Calculations on SnCu2TlCl8 (P-1) with r2SCAN+U+rVV10 yield a volume of 25.4 Å³ per atom.

With r2SCAN, we obtain for Sn2NiSc (Cmcm) a nearest neighbours (Ni–Sn) of 2.61 Å and a nearest neighbours (Sc–Ni) of 2.81 Å.

With r2SCAN+rVV10, we obtain for Ta3I7 (Cmce) an electron mass (along a) of 2.5 m_e, an electron mass (along c) of 4.8 m_e and an electron mass (along b) of 5.8 m_e.

Calculations on Na2ZnPH (P21/m) with r2SCAN yield a mean Bader basin volume (Na) of 9.8 Å³, a mean Bader basin volume (Zn) of 14.8 Å³, a mean Bader basin volume (P) of 35.1 Å³ and a mean Bader basin volume (H) of 15.1 Å³.

Calculations on RhSr2H7 (C2/c) with r2SCAN yield a nearest neighbours (Rh–H) of 1.64 Å and a nearest neighbours (Sr–H) of 2.45 Å.

With r2SCAN, we obtain for Sr2GeS4 (Ama2) a r2SCAN gap without the coupling of 3.05 eV.

Calculations on C3H3NOS2 (P2_1/c) with r2SCAN+rVV10 yield a distance to the next valence band of 0.00 eV.

Calculations on Ti11MgO20 (Cm) with HSE06 yield a sizes of the largest moments within atomic spheres (Ti) of 0.67 μB.

With HSE06, we obtain for TlTi2P3O12 (R-3c) a computed band gap of 4.11 eV.

With r2SCAN, we obtain for ReK5O6 (C2/m) an elastic constant (C44) of 12.7 GPa, an elastic constant (C55) of 31.2 GPa, an elastic constant (C66) of 25.2 GPa, an elastic constant (C15) of 10.1 GPa, an elastic constant (C25) of -3.0 GPa and an elastic constant (C35) of 1.7 GPa.

With r2SCAN+rVV10, we obtain for Ag2BaGeTeS3 (P1) a mean electron effective mass of 0.53 electron masses.

Calculations on FeCeKS3 (Cmcm) with HSE06 yield a computed band gap of 1.16 eV.

Calculations on Ni6Pr3Si2 (Im-3m) with r2SCAN yield a field gradient Vzz (Ni) of 1.25 ×10²¹ V/m², a field gradient's asymmetry (Ni) of 0.47, a quadrupole coupling size (Ni) of 4.89 MHz, a highest NQR line (Ni) of 2.53 MHz, a field gradient Vzz (Si) of -1.88 ×10²¹ V/m² and a field gradient's asymmetry (Si) of 0.00.

Calculations on Ba2SiTe4 (P21/m) with r2SCAN+rVV10 yield an electrons per atom (filled shells, Ba 5p) of 6.0, a band centre from the valence band top (filled shells, Ba 5p) of -13.31 eV, an electrons per atom (filled shells, Si 3p) of 2.5, an electrons per atom (filled shells, Te 5s) of 1.8, a band centre from the valence band top (filled shells, Te 5s) of -10.44 eV and an electrons per atom (filled shells, Te 5p) of 4.9.

With r2SCAN+rVV10, we obtain for C26H32N2O8 (P-1) a mean Bader charge (C) of 0.34 e, a mean Bader charge (H) of 0.12 e, a mean Bader charge (O) of -1.25 e and a mean Bader charge (N) of -1.33 e.

With r2SCAN, we obtain for AlNi2Y2 (Cmmm) a field gradient Vzz (Y) of -2.39 ×10²¹ V/m², a field gradient's asymmetry (Y) of 0.52, a field gradient Vzz (Ni) of 4.99 ×10²¹ V/m², a field gradient's asymmetry (Ni) of 0.92, a quadrupole coupling size (Ni) of 19.5 MHz and a highest NQR line (Ni) of 11.1 MHz.